Computed values

r2SCAN-L predicts that AlGaTiO₅ in Cmc2₁, no. 36 (remark: doubtful: it includes the strain energy of another functional's geometry) has an excess enthalpy over a mechanical mixture of Cmcm Al₂TiO₅ and Cmcm Ga₂TiO₅ of 4.519 meV atom⁻¹.